Computed values

amorphous InGaZnO4 of low density (5.24 g/cm³), O atom (bonded to 2 In and 2 Zn at 2.01 to 2.25 Å), defect-free, quenched sample 1
functional: r²SCAN with semicore states
remark: such values missed their lab check; a learned potential made the glass
¹⁷O NMR quadrupolar coupling parameter C_Q: -3.21 MHz